First-principles data

With HISS, we obtain for TiNb2CN2 (I4/mmm) a calculated band gap of 0.0 eV. Calculations on the (11-20) surface of Ba4Rh2AuZn intermetallic (P-6m2) (11.3 Å thick) with DFT (LDA) (remark: doubtful: it includes the strain energy of another functional's geometry) yield a surface energy of 0.8 J/m².